Computed values

a Ga dangling bond (backed by three N) with Ge in place of the Ga near the interface of Al2SiO5 on GaN(0001), 0.8 Å into the GaN from interface 1, the Ga face, (0001), of GaN against Al2SiO5 by HISS (remark: one site in one model; a hybrid's energy for a metal is a doubtful reference; not checked against measurements) => passivation reaction energy (negative if exothermic) exchanging atoms with Ge and α-Ga (Fermi level at mid-gap of GaN) 1.5 eV
a Ga dangling bond (backed by three N) with Ge in place of the Ga near the interface of SiO2 on the polar faces of GaN, 0.7 Å into the GaN from interface 1, the Ga face, (0001), of GaN against SiO2 by DFT-r2SCAN (remark: one site in one model; not checked against measurements) => passivation reaction energy (negative if exothermic) exchanging atoms with Ge and α-Ga (Fermi level at mid-gap of GaN) 1.1 eV